Relaxed structures from a DFT study of the gas-phase abstraction NbH3Cp2 + CH3 → NbH2Cp2 + CH4

They can include metastable forms and fragments. Learned potentials proposed many of the starting structures.

The reactants' complex (11 C, 16 H and 1 Nb atoms, doublet), relaxed in ωB97X-D3(BJ):
28
pbc="F F F"
Nb 0.234 0.523 -0.559
C -0.563 0.841 1.654
H -1.023 0.014 2.194
C 0.813 1.174 1.67
H 1.592 0.666 2.234
C 1 2.301 0.818
H 1.947 2.793 0.61
C -0.274 2.692 0.313
H -0.471 3.543 -0.334
C -1.235 1.781 0.815
H -2.305 1.802 0.607
C 0.375 -0.996 -2.379
H 1.238 -0.993 -3.041
C -0.823 -0.246 -2.563
H -1.037 0.421 -3.395
C -1.683 -0.533 -1.476
H -2.675 -0.111 -1.318
C -1.032 -1.483 -0.631
H -1.434 -1.907 0.288
C 0.23 -1.781 -1.198
H 0.958 -2.489 -0.809
H 1.758 0.944 -1.289
H 1.667 -0.278 -0.021
H 0.268 1.725 -1.796
C 0.607 -2.592 2.4
H 1.072 -1.875 1.72
H 0.158 -3.507 2.007
H 0.636 -2.429 3.48
